Calculated properties

1. 3C-SiC, Pt interstitial (Pt_{i}), [defect] = 1×10²⁰ cm⁻³, q = +2, ignoring scattering from mobile carriers: HSE06 (partly with r2SCAN force constants) + T-matrix and Boltzmann transport (remark: the same calculation in r2SCAN missed its lab check on dopants that give free carriers; the defect's scattering is probably a little low; from a small supercell, whose images affect the defect strongly) average phonon-defect relaxation rate 1/τ at 2 THz, force-constant change only 0.29 ns⁻¹, average phonon-defect relaxation rate 1/τ at 3 THz, force-constant change only 1.7 ns⁻¹, average phonon-defect relaxation rate 1/τ at 4 THz, force-constant change only 7.0 ns⁻¹, average phonon-defect relaxation rate 1/τ at 6 THz, force-constant change only 72 ns⁻¹, average phonon-defect relaxation rate 1/τ at 8 THz, force-constant change only 190 ns⁻¹, average phonon-defect relaxation rate 1/τ at 12 THz, force-constant change only 140 ns⁻¹
2. gas-phase dissociative electron attachment e⁻ + Mn(OH)(acac) → Mn(OH)⁻ + acac, acac: acetylacetonato: r2SCAN-D4//ωB97X-D3(BJ) (remark: not checked against measurements) thermochemical reaction threshold ΔE(0 K) 3.58 eV
3. MoN [#62], one added atom of palladium, occupying a N site after displacing its N atom: r2SCAN meta-GGA partial charge on palladium from Bader analysis -0.71 e, magnetic moment on the Pd atom 0 μ_B, V_rel 22.7 Å3, closest Pd-Mo contact 2.40 angstrom, closest Pd-N contact 2.68 angstrom
4. unsupported GaN(110) film (NaCl structure, Fm-3m, 10 cation layers), 2×2 slab, coverage of 3 H2O per 50 Å² on each face: r2SCAN+rVV10 (remark: not checked against measurements; the film's outer layers changed phase) cation layer 1–2 spacing (surface layer = 1, avg. of both sides) 1.895 angstrom, cation layer 2–3 spacing (surface layer = 1, avg. of both sides) 1.466 angstrom, cation layer 3–4 spacing (surface layer = 1, avg. of both sides) 1.542 angstrom, cation layer 4–5 spacing (surface layer = 1, avg. of both sides) 1.464 angstrom, cation layer 5–6 spacing (surface layer = 1, avg. of both sides) 1.511 angstrom
5. Mo2C [#60], vacancy-mediated migration of Ti, replacing molybdenum, paired with a molybdenum vacancy, with a < c < b: r2SCAN meta-GGA titanium Bader net charge in the minimum-energy state 1.48 e, local magnetic moment on Ti in the most stable configuration 0 μ_B, defect-induced volume change upon relaxation, lowest-energy state -4.2 Å3, shortest Ti–C interatomic distance in the most stable configuration 2.10 angstrom
6. gas-phase ligand exchange between SiHCl3 and GeH4 to form SiH2Cl2 and GeH3Cl: transition-state theory with Eckart tunneling on ωB97M-V//ωB97X-D3(BJ) (remark: not checked against measurements) log₁₀ reaction probability per collision (100 °C, high-pressure limit) -31.5, log₁₀ reaction probability per collision (200 °C, high-pressure limit) -25.6, log₁₀ reaction probability per collision (300 °C, high-pressure limit) -21.7, log₁₀ reaction probability per collision (400 °C, high-pressure limit) -19.0
7. m-HfO2, S–Sn complex (S_{O}–Sn_{Hf}), charge +1, spin 1/2, on the O site with 3 Hf at a mean 2.08 Å, about C1 symmetry, nucleus: Hf with 7 O at 2.05 to 2.31 Å and 1 S at 2.88 Å, 2.88 Å from the atom with the most spin: r2SCAN on HSE06 geometries (remark: this charge is never the stable one) site spin magnetisation (Voronoi-cell integration) -0.007 electrons
8. amorphous In-Ga-Zn oxide (In:Ga:Zn = 1:4:1), O atom (bonded to 2 In and 1 Ga; 3.91 Å from the defect) at an O vacancy (charge 0; the missing O was bonded to 3 In and 1 Ga; nearest metals Ga at 1.6 Å, In at 1.8 Å, In at 2.6 Å, In at 2.7 Å and Ga at 3.2 Å): r2SCAN meta-GGA (remark: not checked against measurements; a learned potential made the glass; with the core hole its sign may differ) initial-state ΔBE(O 1s) vs. the O mean in the defect-free film -0.51 eV, initial-state contribution to the O 1s binding energy shift, referenced to the same atom with no defect present 0.09 eV